Simulation summary

When As on N's site next to interstitial F in wurtzite GaN [P63mc] (charge 0, spin 1/2, about Cs symmetry, nucleus: Ga with 4 N at 1.93 to 1.95 Å, 4.5 Å from the atom with the most spin, mean of 2 alike) is calculated with PBEsol on HSE06 geometries (remark: this charge is never the stable one; rough, as it's sensitive to the k-mesh; the isotropic part lacks core polarization), the isotropic hf interaction constant a of ⁶⁹Ga is -4.80 MHz and the b(⁶⁹Ga) (axial hf term, A∥ = a + 2b) is 2.30 MHz.